Computed values

Within r2SCAN+rVV10, a shorted capacitor of wurtzite Al0.67Sc0.33N (0001) between Ni(111) electrodes (8 cation planes thick, ordered alloy with zigzag chains of the rarer cation, fcc Ni strained to fit the film, abrupt single-domain model, planes counted from the interface that the polarization points away from) (remark: not checked against measurements) is found to have an electronic density of states D(EF) in cation layer 7 of 0.0092 per eV per cation and an electronic density of states D(EF) in cation layer 8 of 0.028 per eV per cation. Ge on Si's site next to interstitial F in alpha-quartz SiO2 [P3221] (in its lowest form at each charge) was studied in HSE (remark: the supercell may bias an open shell's anisotropy; not checked against measurements), where its lowest eigenvalue of the elastic dipole tensor in charge state 0 (positive for lattice expansion) equals -1.4 eV, its intermediate principal elastic dipole component, charge 0 (sign convention: positive = expansive) equals 0.4 eV and its P1 in the 0 charge state (elastic dipole principal values ordered P1 ≥ P2 ≥ P3, positive for dilatation of the crystal) equals 10.7 eV. Within r²SCAN, manganese substituting for carbon in HfC [#225] is found to have a Mn Bader charge of -0.47 e, a μ(Mn) of 3.00 μ_B, a trace of the relaxation volume tensor of 12.0 Å³, a nearest Mn–Hf separation of 2.31 Å and a nearest Mn–C separation of 2.55 Å. Within r²SCAN, an H atom (neighbours Ga at 1.74 Å (which has 4 O), Ga at 1.74 Å (4 O); nearest O at 2.39 and 2.39 Å) at an O vacancy holding two H (charge 0; as two H on metals; the missing O was bonded to 3 Ga; nearest metals Ga at 1.7 Å, Ga at 1.9 Å, Ga at 2.1 Å, Zn at 2.9 Å and Ga at 3.0 Å) in gallium zinc oxide (amorphous, 5 Ga per 1 Zn) (remark: such values missed their lab check, which had only other elements; a learned potential made the glass) is found to have a ²H NMR quadrupolar coupling parameter C_Q of 0.074 MHz and a quadrupolar asymmetry of 0.06. Within r²SCAN, Mo substitutionals on Ti sites at the (113) TB in C54 TiSi2 (1.4 solute atoms per nm², with a the shortest axis and c the longest) (remark: the solute's site lies off the boundary plane) is found to have a nearest-neighbour Mo–Si spacing (minimum) of 2.46 Å, a net atomic charge of the Mo solute from Bader analysis of 0.07 e and an increase in normal expansion over the pure, solute-free grain boundary of 0.01 Å. The reaction N-GaEt2* + NH3 + NH3 → N-GaEt(NH2)* + C2H6 + NH3 (co-reactant's ligand exchange; following N-H* + GaEt3 → N-GaEt2* + C2H6; the grafted Ga is bonded to one N and one NH2 of the surface) on β-Si3N4(0001) with respective NH2 and NH surface densities of 6.0 and 6.0 nm⁻² (1.50 nm² cell) was studied in RPBE//r2SCAN+rVV10 (remark: not checked against measurements), where its binding energy of both co-adsorbed molecules before reaction, negative if bound equals -0.10 eV, its final-state energy with the by-product desorbed, referenced to the isolated reactants (best site found) equals -1.01 eV and its ΔE (separated reactants → adsorbed products, before desorption) equals -0.84 eV. An O atom (bonded to 1 In, 1 Ga and 1 Zn; 3.31 Å from the defect) at an O vacancy with one H 4.3 Å away (charge +1; as H on metal; the missing O was bonded to 2 In and 1 Ga; the metals nearest to the vacant site are Ga at 1.9 Å, In at 2.4 Å, In at 2.9 Å, Zn at 3.3 Å and Zn at 4.0 Å) in low-density non-crystalline InGaZnO4 (mass density 4.75 g/cm³) was studied in HSE06 on r2SCAN geometries (remark: such values missed their lab check; a learned potential made the glass), where its ¹⁷O NMR quadrupolar coupling parameter C_Q equals 5.94 MHz. Within r²SCAN, an O atom (bonded to 2 In and 2 Zn; 2.90 Å from the defect) at an O vacancy (charge 0; the missing O was bonded to 1 In and 3 Zn; nearest metals Zn at 1.9 Å, In at 2.2 Å, Zn at 2.3 Å, Zn at 2.3 Å and In at 3.3 Å) in indium zinc oxide (amorphous, 2 In per 1 Zn) (remark: not checked against measurements; a learned potential made the glass; includes a lasting rearrangement of the glass; with the core hole its sign may differ) is found to have an initial-state ΔBE(O 1s) vs. the O mean in the defect-free film of -0.30 eV and an initial-state O 1s core-level binding energy shift relative to the same atom in the defect-free structure of -0.25 eV.